YbNi5 in P6/mmm by DFT-r2SCAN → nearest neighbours (Ni–Ni) 2.40 Å, nearest neighbours (Yb–Ni) 2.79 Å